{"formula": "second intermediate in the aqueous cleavage of the Si-N bond of Si(OH)3-NHSiF3 (a cluster model of silicon nitride) by HF with H3O⁺", "case": "3 further explicit waters, etchant at 1 mol/L, its parts already together, associative path; at this point: adduct", "xc": "B3LYP-D4/C-PCM", "silicon–nitrogen separation along the bond to the leaving group [Å]": 1.741, "Si-F bond length (entering group) [Å]": 1.710, "angle between the newly formed bond and the leaving-group bond [degrees]": 90}
{"formula": "second transition state in the aqueous cleavage of the Si-N bond of SiF3-N(SiH3)2 (a cluster model of silicon nitride) by F⁻", "case": "3 further explicit waters, etchant at 1 mol/L, associative path; at this point: Si-O forms", "xc": "B3LYP-D4/C-PCM", "silicon–nitrogen separation along the bond to the leaving group [Å]": 1.765, "magnitude of the imaginary wavenumber [cm-1]": 83, "Si···O distance for the bond being formed [Å]": 2.721, "bond angle between the attacking and departing groups [degrees]": 79}
{"formula": "third transition state in the aqueous cleavage of the Si-N bond of SiF3-NHSiH3 (a cluster model of silicon nitride) by water (helped by ethylenediamine)", "case": "3 further explicit waters, etchant at 1 mol/L, associative path; at this point: H transfer", "xc": "B3LYP-D4/C-PCM", "silicon–nitrogen separation along the bond to the leaving group [Å]": 1.809, "magnitude of the imaginary wavenumber [cm-1]": 320}
{"formula": "second intermediate in the aqueous cleavage of the Si-N bond of Si(NH2)2(OH)-NHSiH3 (a cluster model of silicon nitride) by H3PO4 with H3O⁺", "case": "3 further explicit waters, etchant at 1 mol/L, its parts already together, associative path; at this point: adduct", "xc": "B3LYP-D4/C-PCM", "silicon–nitrogen separation along the bond to the leaving group [Å]": 1.938}
{"formula": "intermediate in the aqueous cleavage of the Si-N bond of Si(NHSiH3)3-NH2 (a cluster model of silicon nitride) by H2F3⁻", "case": "3 further explicit waters, etchant at 1 mol/L, associative path; at this point: adduct", "xc": "B3LYP-D4/C-PCM", "silicon–nitrogen separation along the bond to the leaving group [Å]": 1.980, "Si-F bond length (entering group) [Å]": 1.749, "angle between the newly formed bond and the leaving-group bond [degrees]": 180}
{"formula": "the third transition state in the aqueous cleavage of the Si-N bond of SiF3-NH2 (a cluster model of silicon nitride) by OH⁻", "case": "3 further explicit waters, etchant at 1 mol/L, associative path; at this point: H transfer", "xc": "B3LYP-D4/C-PCM", "silicon–nitrogen separation along the bond to the leaving group [Å]": 1.856, "magnitude of the imaginary wavenumber [cm-1]": 979}
{"formula": "gas-phase protolysis Si(CH3)3(N(CH3)2) + N2H4 → Si(CH3)3(NHNH2) + HN(CH3)2", "xc": "ωB97X-D3(BJ)", "r(Si–N) of the reacting bond in the first reactant [Å]": 1.74, "Mayer bond index for the Si-N bond that reacts in the first reactant": 1.07, "Hirshfeld charge q_Si in reactant 1 [e]": 0.41, "reacting H-N bond distance in reactant 2 [Å]": 1.02, "Mayer bond index for the H-N bond that reacts in the second reactant": 0.99}
{"formula": "the fourth intermediate in the aqueous cleavage of the Si-N bond of Si(OSiH3)(NH2)2-NHSiH3 (a cluster model of silicon oxynitride) by water (helped by H3PO4)", "case": "3 further explicit waters, etchant at 1 mol/L, associative path; at this point: adduct", "xc": "B3LYP-D4/C-PCM", "silicon–nitrogen separation along the bond to the leaving group [Å]": 1.812}
{"formula": "third intermediate in the aqueous cleavage of the Si-N bond of Si(NH2)2F-NHSiH3 (a cluster model of silicon nitride) by H3PO4", "case": "6 further explicit waters, etchant at 1 mol/L, associative path; at this point: adduct", "xc": "B3LYP-D4/C-PCM", "silicon–nitrogen separation along the bond to the leaving group [Å]": 1.764}
{"formula": "first-formed intermediate of the etch step in which aqueous OH⁻ breaks the Si-N linkage of the silicon nitride model compound Si(NH2)(OH)2-NH2", "case": "3 further explicit waters, etchant at 1 mol/L, associative path; at this point: adduct", "xc": "B3LYP-D4/C-PCM", "silicon–nitrogen separation along the bond to the leaving group [Å]": 1.776}
{"formula": "second TS of Si-N bond scission by the HF2⁻ ion in aqueous solution (Si(OH)3-NHSiF3 cluster model of silicon nitride)", "case": "3 further explicit waters, etchant at 1 mol/L, associative path; at this point: 2 H transfers", "xc": "B3LYP-D4/C-PCM", "silicon–nitrogen separation along the bond to the leaving group [Å]": 1.745, "magnitude of the imaginary wavenumber [cm-1]": 324}
{"formula": "SiCN model cluster Si(NH2)3-N(CH3)SiH3 at the second transition state of its silicon–nitrogen bond scission by H3PO4 in aqueous medium", "case": "3 further explicit waters, etchant at 1 mol/L, associative path; at this point: 2 H transfers", "xc": "B3LYP-D4/C-PCM", "silicon–nitrogen separation along the bond to the leaving group [Å]": 1.817, "magnitude of the imaginary wavenumber [cm-1]": 1070}